First-principles data

Task: estimate the r2SCAN+rVV10 result for MoCl5 adsorbed on bare θ-TaN(0001), ending in Ta (coverage 1.12 per nm², reacted: split into MoCl2 (on Ta) and 3 × Cl (on Ta), 3 Mo-Cl bonds opened) (remark: the surface is metastable, as it has a lower form).
Answer: nonlocal correlation contribution to the adsorption energy (dispersion) -1.00 eV

Q: What does r2SCAN+rVV10 give for XeF2 adsorbate on the clean (100) surface of copper (coverage 0.99 per nm², reacted: split into Xe (on Cu) and 2 × F (on Cu), 2 Xe-F bonds opened)?
A: The nonlocal correlation contribution to the adsorption energy (dispersion) is -0.27 eV.